Crystal, System, Theory, Remark, Bader charge on the reacting La atom in the transition state [e], Bader charge on the reacting O atom in the transition state [e], Bader charge on the reacting Mo atom in the transition state [e], Bader charge on the reacting F atom in the transition state [e]
hydroxylated (0001) surface of hexagonal La2O3 with 10.0 OH groups per nm², "reaction MoF6 → MoF5* + F*, 1.20 nm² cell", r2SCAN+rVV10, "other bonds change too; the slab has a lower form; the surface has many forms, and lower ones may exist", 2.11, -0.96, 3.07, -0.78